Formula; Method; Vertical distance across the interface [Å]
TiN(001) bonded to ThO2(110); r2SCAN+rVV10; 2.37
Cu(111) on YOF(0001) (rhombohedral oxyfluoride structure); r2SCAN+rVV10; 2.43
CuAu(101) on BaSO4(001) (baryte structure); r2SCAN+rVV10; 2.34
Pd(111) bonded to Mg-terminated KMgF3(001); r2SCAN+rVV10; 2.62
Ru(0001) bonded to Ti2N(111); r2SCAN+rVV10; 2.13
CoAl(110) bonded to LaScO3(100); r2SCAN+rVV10; 2.05
Cr(110) bonded to LaScO3(010); r2SCAN+rVV10; 1.36
NiAl(110) bonded to BeO(11−20); r2SCAN+rVV10; 2.30
Ga(010) bonded to tetragonal zirconia-structured HfO2(001); r2SCAN+rVV10; 1.67
Pt3Sn(111) on Ga2O3(0001) (corundum structure); r2SCAN+rVV10; 2.08
Ru(0001) bonded to YF3(010); r2SCAN+rVV10; 2.48
CuPd(110) on LaScO3(001) (orthorhombic perovskite structure); r2SCAN+rVV10; 2.00